Calculated properties

Within r²SCAN, a nearest-neighbor Mg_Hf–S_O pair in monoclinic hafnium dioxide in P21/c, no. 14 (0 charge state, on the oxygen site with 3 hafnium neighbors between 2.04 and 2.14 Å) is found to have a Bader charge on a single O atom at 3.8 Å from the defect centre of -1.29 e and a Bader charge on a single O atom at 4.7 Å from the defect centre of -1.34 e.
the gas-phase dissociative ionization e⁻ + AlMe2(NC4H8) → AlMe2⁺ + NC4H8 + 2 e⁻ (ligand: pyrrolidino) was studied in r²SCAN-D4//ωB97X-D3(BJ) (remark: not checked against measurements), where its thermodynamic threshold energy at 0 K equals 9.98 eV.
MoO2Cl2 adsorbed on a bare ZrN(100) slab (non-dissociative adsorption, θ = 0.73 nm⁻²) was studied in vdW-DF2 (remark: the same calculation in r2SCAN+rVV10 missed its lab check), where its Ead (negative values indicate attraction to the surface) equals -5.64 eV.
Within r²SCAN on HSE06 geometries, Mg on Ga's site next to O on P's site in zinc-blende GaP in F-43m (charge -1, spin 1/2, about Cs symmetry, nucleus: P with 4 Ga at 2.35 to 2.36 Å, 5.95 Å from the atom with the most spin, mean of 2 alike) is found to have a net spin within the atom's Voronoi cell of 0.021 electrons.
Within LAK on r²SCAN geometries, an In atom (bonded to 6 O; 3.08 Å from the defect) at interstitial H (charge -1; as a hydroxyl; nearest metals Zn at 2.5 Å, Zn at 2.5 Å, Zn at 2.7 Å, Ga at 2.8 Å and In at 3.1 Å) in amorphous oxide with a metal composition of In:Ga:Zn = 1:1:2 (remark: such values missed their lab check, which had only other elements; a learned potential made the glass; it may ionize in a larger cell; metals trap two of the electrons, and in HSE06 such forms are almost never as stable as charge +1; includes a lasting rearrangement of the glass) is found to have a C_Q (e²qQ/h) of ¹¹⁵In of 152 MHz.
An N atom (in NH2; bonded to 2 H, and to 2 Cu of the surface) of the adsorbed product of the step NH3 → NH2* + H* (NH3 dissociates at a bond to H) on clean Cu(110) surface (θ = 0.93 nm⁻²) was studied in r²SCAN+rVV10 (remark: the product may have lower forms), where its N-H bond distance equals 1.01 angstrom, its adsorbate–surface N–Cu bond length equals 1.93 angstrom and its perpendicular height above the outermost heavy atom of the adsorbate-free substrate equals 1.6 angstrom.
Within r²SCAN, a Ga atom (bonded to 4 O at 1.83 to 1.88 Å) (the higher in coupling of 2 such) in non-crystalline Ga-Zn oxide of metal composition Ga:Zn = 1:1 (quenched sample no. 3, free of defects) (remark: such values missed their lab check; a learned potential made the glass) is found to have a ⁷¹Ga quadrupole coupling C_Q (eQV_zz/h) of 12.2 MHz and an asymmetry ηQ of the quadrupole coupling tensor of 0.31.
Within r²SCAN+rVV10, one CH4 molecule in amorphous GeS2 (at one cell's lowest site, centred 3.28 Å from the nearest atom of the undisturbed glass, closest contact H to S 2.98 Å, at rest) (remark: a learned potential made the glass) is found to have a 7th highest harmonic vibrational wavenumber of the guest in the rigid glass of 1310 cm⁻¹, a 8th highest harmonic vibrational wavenumber of the guest in the rigid glass of 1310 cm⁻¹, a 9th highest harmonic vibrational wavenumber of the guest in the rigid glass of 1300 cm⁻¹, a 10th highest harmonic vibrational wavenumber of the guest in the rigid glass of 220 cm⁻¹, a 11th highest harmonic vibrational wavenumber of the guest in the rigid glass of 210 cm⁻¹ and a 12th highest harmonic vibrational wavenumber of the guest in the rigid glass of 190 cm⁻¹.
Within GGA-PBEsol, a single W atom adsorbed on a pseudomorphic Cu bilayer on Rh(111) (remark: a lower site may have been missed; functionals disagree on its spin; the added element's arrangement is assumed) is found to have a d_min(adatom–Cu) at the saddle point of the lowest-energy hopping path of 2.37 angstrom, an adatom height at the transition state of the easiest hop, relative to the clean surface's outermost atom of 1.59 angstrom, a Bader charge at the transition state for the most favourable hop of 0.31 e and a size of the adatom's Hirshfeld spin moment at the activated state of the easiest hop of 2.61 μ_B.
Within PBEsol ΔSCF on r²SCAN geometries, P on Ge's site next to Sb on Ge's site in diamond-cubic Ge in Fd-3m (at the measured lattice, charge 0, atom: Sb with 3 Ge at 2.62 to 2.63 Å, part of the defect) (remark: such values missed their lab check, which had only other elements; one k-point can split like atoms by about 0.3 eV) is found to have a Sb 3d XPS chemical shift vs. Sb on the Ge site (q = +1) of -0.83 eV.
Within r²SCAN+rVV10, the reaction O-H* + O-Sb(NMe2)2* → (O)2Sb(NMe2)* + HNMe2 (later ligand exchange; following O-H* + Sb(NMe2)3 → O-Sb(NMe2)2* + HNMe2; the grafted Sb is bonded to one O of the surface) on amorphous SiO2 with a surface OH concentration of 4.1 per nm² (A = 1.45 nm² per surface cell) (remark: may be largely strain; one patch of a glass that a learned potential made) is found to have a length of the newly formed Sb-O bond in the product of 2.01 angstrom.
Within r²SCAN+rVV10, the reaction Zn(SMe2)* + 2 Cl* → Zn vacancy + ZnCl2(SMe2)(g) at a top Zn atom (originally bonded to 4 Cl) on δ-ZnCl2(100) (1.82 nm² cell) (remark: not checked against measurements) is found to have a desorption energy (E_des) of the etch product of 2.44 eV.
AlSb (F-43m) with Ge on 6.25% of the Sb sites (1.1×10²¹ cm⁻³) (periodic array of neutral dopants, at the undoped r2SCAN+rVV10 lattice, no spin-orbit coupling) was studied in TASK on r²SCAN geometries (remark: the same calculation in HSE06 missed its lab check), where its calculated change in the gap between the host-like VBM and CBM on doping equals -0.059 eV.
Within HSE06 on r²SCAN geometries, an O atom (bonded to 4 In; 3.61 Å from the defect) at an O vacancy (charge +2; the missing O was bonded to 4 In; nearest metals In at 2.2 Å, In at 2.5 Å, In at 2.6 Å, In at 2.7 Å and In at 3.1 Å) in amorphous oxide with a metal composition of In:Ga:Zn = 3:1:1 (remark: such values missed their lab check; a learned potential made the glass) is found to have a nuclear quadrupole coupling constant C_Q of ¹⁷O of -4.34 MHz.
The reaction Ge-Se + HF → Ge-F + H-Se of one molecule with one Ge-Se bond in GeSe2 glass (at the bond with the lowest TS energy found) was studied in r²SCAN on r²SCAN+rVV10 geometries (remark: barely checked against measurements; a learned potential made the glass; probably about 0.2 eV too low, to judge by coupled cluster on molecules), where its E_act with respect to the molecule's most favorable state next to the bond equals 0.50 eV.
Within rev-vdW-DF2, the reaction Si3H8* → SiH3SiH2SiH2* + H* on Si-terminated MnP-type RhSi(011) (axes b < a < c) precovered with 4.4 PF3 per nm² (in-plane cell area 1.58 nm²) (remark: this method missed its lab check on clean surfaces' barriers; the saddle has no imaginary mode on a rigid slab) is found to have an activation barrier for the back reaction starting from separately adsorbed products of 0.49 eV.
Within rev-vdW-DF2 with spin-orbit coupling, a bilayer of MoSiGeN4 (N-Si-N-Mo-N-Ge-N from the bottom) on MoSi2N4 in AbBcBbA CaAbAaC stacking (stacking notation starts at the bottom, capitals mark anions, common in-plane lattice imposed on the layers) (remark: not checked against measurements) is found to have an absolute Γ-point VBM position (referenced to the vacuum above) of -6.056 eV, a layer 1 contribution to the VBM (layers counted from the bottom) of 6 %, a layer 2 contribution to the VBM (layers counted from the bottom) of 94 %, an E_CBM at K w.r.t. the vacuum above the top surface of -4.663 eV, a layer 1 character of the conduction-band minimum (bottom layer = 1) of 100 % and a layer 2 character of the conduction-band minimum (bottom layer = 1) of 0.00 %.
The removal of one surface atom as SnF4(g) on initially bare rutile SnO2(110), after replacing 2.3 O per nm² by 2 F each (1.29 nm² cell) was studied in HSE06//r²SCAN+rVV10 (remark: not checked against measurements; an upper bound; sensitive to the slab's thickness), where its energy of removal at the most favourable site found, using surface ligands where any are needed equals 5.67 eV.
Within HSE, an As vacancy near the interface of HfO2 on GaAs(110) (0.9 Å into the GaAs from interface 1, the upper (110) face of GaAs against HfO2, at a site bonded to 3 Ga + 1 Hf) (remark: one site in one model; includes a wider rearrangement of the stack; not converged with the cell's size; this method missed its lab check; includes rebonding) is found to have a mass-weighted distortion ΔQ (+1/-1) of 20.3 amu^½ Å.
An O atom (bonded to 2 In and 2 Zn; 2.52 Å from the defect) at interstitial H (charge +1; as a hydroxyl; nearest metals In at 2.5 Å, In at 2.6 Å, Zn at 2.6 Å, In at 2.7 Å and Zn at 2.7 Å) in amorphous In-Ga-Zn oxide (In:Ga:Zn = 5:1:3) was studied in r²SCAN (remark: not checked against measurements; a learned potential made the glass; without the cell's charged background, about 0.2 eV higher per unit of positive charge; with the core hole its sign may differ), where its initial-state O 1s core-level shift (CLS) from the mean O binding energy in the defect-free film equals -0.07 eV and its O 1s binding energy shift without final-state effects, relative to the same atom in the absence of the defect equals -0.01 eV.
Within r²SCAN on HSE06 geometries, a nearest-neighbor As_N–Mn_Ga pair in wurtzite gallium(III) nitride (q = +2, S = 1, approx. C3v) is found to have a net unpaired spin on all arsenic atoms combined of -0.08 electrons, a net unpaired spin on all gallium atoms combined of 0.10 electrons, a net unpaired spin on all manganese atoms combined of 2.13 electrons and a net unpaired spin on all nitrogen atoms combined of -0.15 electrons.
An ordered alloy with Sb substituting for 1 of 8 P atoms in indium(III) phosphide in F-43m, no. 216 (In8P7Sb (F-43m), uncharged cell, pure shear stress on (111) along [11-2], other stresses zero) was studied in r²SCAN, where its strain normal to the shear plane at 35% shear strain equals -1.2 %.
incoming N atom adsorbed on Ir(111) with 2.9 CH2CHCH2 per nm² already on the surface (in-plane cell area 1.03 nm²) was studied in rev-vdW-DF2 (remark: this method missed its lab check on clean surfaces), where its E_f (vs. NH3(g), H2(g)) equals 0.39 eV and its ΔE_ads relative to the clean surface (positive = weaker adsorption) equals -0.10 eV.
A nearest-neighbor Be_B–V_N pair in hexagonal boron nitride (at the measured lattice, charge -1, spin 1/2, about C2v symmetry, nucleus: N with 3 B at 1.46 to 1.52 Å, 1.52 Å from the atom with the most spin, mean of 2 alike) was studied in DD-PBE0 on HSE06 geometries, where its isotropic part of the nitrogen-14 hyperfine tensor equals -2.59 MHz, its ¹⁴N anisotropic hyperfine constant b (A∥ = a + 2b) equals 0.62 MHz, its ¹⁴N quadrupole coupling constant e²qQ/h equals 1.07 MHz and its net spin within the atom's Voronoi cell equals 0.010 electrons.